Computed values

Crystal & Symmetry & Method & Calculated lowest direct bandgap [eV] \\
\hline
NiCrF$_5$ & C2/c & r2SCAN+U & 3.15 \\
RbIO$_4$ & I4$_1$/a & rev-vdW-DF2 & 2.41 \\